hexagonal LaZnSi (space group #187) was studied in AM05, where its density of electronic states g(E) within roughly 0.2 eV on either side of the Fermi level equals 0.845 states/eV per atom and its ⟨v_F⟩ equals 2.983 10⁵ m/s.

Within PBEsol, the (100) surface of SrAu2Al2 (space group P4/nmm) (4.4 Å film) is found to have a calculated energy gap of 0.00 eV.

Within SG4, Nb substituting for Ta in Ca2Ta2O7 (space group C2/m) (1 in 6) is found to have a ΔE_sub of 0.33 eV.

Within HSE03, a (110) film of RaTe (about 13 Å thick, with Ba for the outermost Ra) is found to have a conduction band minimum below the vacuum level of 2.45 eV.

A neutral tellurium-on-antimony antisite (TeSb) in monoclinic Na2ScSbTe4 (space group #10) (32 atoms per supercell, pure elements as reference) was studied in r2SCAN+SOC (remark: doubtful: it includes the strain energy of another functional's geometry), where its defect formation energy equals 1.38 eV.

Within LDA, a zinc dopant on an aluminum site (ZnAl) (site 1 of 2) in hexagonal TiCoAl (space group #194) (1 of 12 replaced) (remark: doubtful: the average over energy may be far from the value at the Fermi level itself, and can even change the other way) is found to have a density of electronic states g(E) within roughly 0.4 eV on either side of the Fermi level of 0.427 states/eV per atom.

MgV2O2F6 (space group C2) was studied in LDA, where its largest on-site spin moment equals 1.010 μB.

Within r2SCAN+rVV10, monoclinic Zr2TiN2 (space group #12) is found to have a density of electronic states g(E) within roughly 0.4 eV on either side of the Fermi level of 0.413 states/eV per atom.